3C-silicon carbide, point defect Ni_C, charge +2, Ni relaxed off the site, like an interstitial beside a vacancy, no free-carrier scattering, 1e20 defects/cm³, 300 K, relaxation-time approximation / HSE06 (partly with r²SCAN force constants) + T-matrix and Boltzmann transport (remark: the same calculation in r2SCAN missed its lab check on dopants that give free carriers; the defect's scattering is probably a little low; may not be converged in the phonon mesh; from a small supercell, whose images affect the defect strongly) / phonon frequency at 50% thermal conductivity accumulation 1.9 THz / phonon MFP at 50% thermal conductivity accumulation 3700 nm